DFT results

Y7GaCr8Te8O48 (P-1) by r²SCAN+U -> elastic shear modulus 78 GPa, elastic modulus 203 GPa
Sb3Te2 (P-3m1) by r2SCAN -> ΔH_f -0.1 eV per atom
Ca2VO3 (P-3m1) by r²SCAN+rVV10 -> ρ 4.11 g/cm^3, energy above the convex hull of competing phases 33 meV per atom, atomisation energy per atom 5.91 eV per atom
MgZn3Se4 (I-42m), start: r²SCAN by G0W0@r²SCAN -> minimum direct band gap E_g (G0W0 on r2SCAN) 3.07 eV, minimum direct gap minus fundamental gap from G0W0 on top of r2SCAN 0.00 eV
Ba3Sn2O7 (I4/mmm) by HSE06 (on a learned potential's structures, which DFT didn't relax again where its forces were small, with any size correction from that potential's own relaxations, and in HSE06's lattice) (remark: here with no correction for the supercell's size) -> activation energy for oxygen migration by the vacancy mechanism along the most favourable path, calculated with HSE06 0.75 eV
Sc3ZrO (Cm), (021)-oriented surface by r²SCAN+rVV10 -> E_surf 1.7 J m-2
Ba2YInTe5 (Cmc21) by derived from HSE06, and from the study of doping limits (r²SCAN+rVV10, against HSE06's band edges) -> separation of the n-type and p-type Fermi-level pinning energies 1.80 eV
α-Sr3(PO4)2, (0001)-oriented surface by r²SCAN+rVV10 -> electron affinity χ from a semilocal functional -1.86 eV, IE (semilocal DFT) 4.62 eV
NbRhSi (Pnma), (013)-oriented surface by r²SCAN+rVV10 -> E_surf 3.0 J m-2
In3GaSb4 (I-42m) by derived from HSE06, and from the study of doping limits (r²SCAN+rVV10, against HSE06's band edges) -> separation of the n-type and p-type Fermi-level pinning energies 1.76 eV
TiGaSi (Cmcm), (021) surface by r2SCAN -> E_surf 1.6 J m-2
Rb2TiTe3O12 (R-3m) by HSE06 -> theoretical bandgap 3.4 eV
LaPd2B2C (I4/mmm) by r2SCAN -> K_0 167 GPa
Cd2SnGeN4 (Pmn21) by r2SCAN -> elastic shear modulus 59 GPa, elastic modulus 156 GPa
wurtz-stannite Ag2CdSiS4, platinum-for-silver substitution by r²SCAN, against HSE06's band edges -> donor depth below E_c 1.52 eV, acceptor ionization energy 1.16 eV, ionisation energy of the defect's deepest level with respect to the closer band edge 1.04 eV, defect-related photoluminescence (PL) peak energy 0.63 eV, classical capture barrier 0.18 eV
Mg2Rh (I4/mmm), (001)-oriented surface by r2SCAN -> E_ads of CO (r2SCAN) -0.90 eV
CeCu6Si2 (P4/mmm), (112) surface by r2SCAN -> E_ads of H2O (r2SCAN) -0.87 eV, E_ads of NH3 (r2SCAN) -1.02 eV, r2SCAN adsorption energy difference (H2O minus NH3) 0.146 eV
Zr2CuAl5 (Pbam) by r2SCAN -> ΔH_f -0.5 eV per atom
InNb3O9 (P21) by r²SCAN+rVV10 -> net magnetization 0.0 μ_B/atom
HgBiSb (C2/m), (100)-oriented surface by r²SCAN+rVV10 -> E_surf 0.4 J m-2
Li9Sc26Ru18 (P4mm) by MS2 -> ΔH_f -0.4 eV per atom
Dy3Ag3Sb4 (I-43d) by r2SCAN -> ρ 8.89 g/cm^3, energy above the convex hull of competing phases 118 meV per atom
Rb2Mn2C12O12·2H2O (P21/c) by r2SCAN -> ΔH_f -1.1 eV per atom
GaBP2 (I-42d) by r2SCAN -> hydrogenic donor ionization energy E_D 37.6 meV, a_B* of a hydrogen-like donor 17.3 Å, total (electronic + ionic) dielectric constant ε_0 for screening of a point charge 10.8
Ga7Te10 (R32) by DD-r²SCANH with spin-orbit coupling -> difference between the lowest direct and fundamental band gaps (E_dir − E_g) in DD-r2SCANH 0.06 eV
Sr2GdRuO6 (P21/c), (001) surface by r2SCAN -> E_surf 1.1 J m-2
Ni2ZnB (C2/m) by r²SCAN+rVV10 -> K_0 200 GPa
BiB15Se16 (Cm) by r²SCAN+D4 -> elastic shear modulus 25 GPa, elastic modulus 63 GPa
Zr2CoNi (Fm-3m) by r2SCAN -> elastic shear modulus 48 GPa, elastic modulus 129 GPa
ScWO4 (P2/c) by r²SCAN+U+rVV10 -> ρ 7.15 g/cm^3
BeGeSb2 (I-42d) by r²SCAN+rVV10 -> elastic shear modulus 42 GPa, elastic modulus 102 GPa
Y4InTe3 (Cmmm) by r²SCAN+rVV10 -> elastic shear modulus 32 GPa, elastic modulus 82 GPa